crystal  space group  theory  volume [Å³/atom]
ordered Mg₀.₂Cd₀.₈Se  No. 82  PET-OMAD-S (machine-learned potential)  27.7